Mo_Si defect 3.3 Å beneath the Ni/Si-terminated (010) surface of NiSi, axes chosen so that b < a < c by r2SCAN+rVV10 on rescaled rev-vdW-DF2 geometries (remark: the same calculation in rev-vdW-DF2 missed its lab check on pure metals) → E_f(Mo_Si) with respect to solid Mo and Si 2.15 eV, segregation energy ΔE_seg referenced to a like site 5.0 Å beneath the surface (negative values favour this site) -0.92 eV
bare Cu(110), ordered monolayer of the carboxylic acid C5H10O2 (R-COOH → RCOO* + ½ H2, R = butyl), 3.72 molecules per nm², 1 per cell by optB88-vdW on rev-vdW-DF2 geometries (remark: this kind of calculation missed its lab check; such changes were mostly too negative; noisy by about 0.05 eV; a thicker slab binds a little more weakly) → work function shift relative to the uncoated surface -0.28 eV
α-aluminum(III) oxide (space group R-3c), C_O, total magnetization (μB): 1 for q = +5, 0 for q = +4, metastable minimum for q = +4 by r2SCAN (remark: it has rearranged away from the named sites; one charge is never the lowest (negative U); the same atoms are lower as another defect; an unsure charge correction; one charge would lose its carrier to a band) → ΔQ (+5/+4) 2.23 amu^½ Å, largest atom displacement on changing charge state, +5/+4 0.25 Å
SiH2I2 + CH3SH → SiHI2SCH3 + H2 (gas-phase protonolysis) by ωB97M-V//ωB97X-D3(BJ) → enthalpy of reaction at 298 K -54.1 kJ/mol, molar Gibbs energy change on reaction at 100 °C and a pressure of 1 bar -36.5 kJ/mol, molar Gibbs energy change on reaction at 200 °C and a pressure of 1 bar -31.7 kJ/mol, molar Gibbs energy change on reaction at 300 °C and a pressure of 1 bar -27.2 kJ/mol, molar Gibbs energy change on reaction at 400 °C and a pressure of 1 bar -22.8 kJ/mol